## PtSe6Sn2 (space group P-31m, No. 162), +1.5% biaxial strain in the (0001) plane
DFT-HSE06 results
theoretical minimum direct energy gap: 1.524 eV

## AlAs2In4P3 (space group R3m, No. 160)
DFT-HSE06 results
theoretical minimum direct energy gap: 1.146 eV